DFT results

gaseous NbCl5(NCMe), name: (acetonitrile)pentachloroniobium | ωB97M-V//ωB97X-D3(BJ) | cation relaxation energy (E_relaxed − E_neutral geometry) -0.98 eV | energy of the optimised anion (weakly bound fragments) relative to the anion at the neutral geometry -0.58 eV
gaseous PCl2(NiPr2), name: dichloro(diisopropylamino)phosphine | ωB97M-V//ωB97X-D3(BJ) (remark: the ion is at best metastable) | cation relaxation energy (E_relaxed − E_neutral geometry) -0.45 eV
gaseous CoCp(vtms), name: (cyclopentadienyl)(vinyltrimethylsilane)cobalt | ωB97M-V//ωB97X-D3(BJ) (remark: a ground state's spin is unsure) | cation relaxation energy (E_relaxed − E_neutral geometry) -0.69 eV
gaseous MoCl4(thf)2, name: tetrachlorobis(tetrahydrofuran)molybdenum | ωB97M-V//ωB97X-D3(BJ) | cation relaxation energy (E_relaxed − E_neutral geometry) -0.17 eV | anion energy change on optimisation from the neutral molecule's geometry -0.45 eV
gaseous Cu(dmae)2, name: bis(2-dimethylaminoethoxo)copper | ωB97M-V//ωB97X-D3(BJ) | cation relaxation energy (E_relaxed − E_neutral geometry) -0.58 eV
gaseous FeCpEt(CO)2, name: dicarbonyl(cyclopentadienyl)(ethyl)iron | ωB97M-V//ωB97X-D3(BJ) | cation relaxation energy (E_relaxed − E_neutral geometry) -0.33 eV
gaseous Sc(NH2)(OEt)2, name: amidodiethoxoscandium | ωB97M-V//ωB97X-D3(BJ) | cation relaxation energy (E_relaxed − E_neutral geometry) -0.67 eV
gaseous Pt(MeCp)Me2(NH2), name: amidodimethyl(methylcyclopentadienyl)platinum | ωB97M-V//ωB97X-D3(BJ) | cation relaxation energy (E_relaxed − E_neutral geometry) -1.15 eV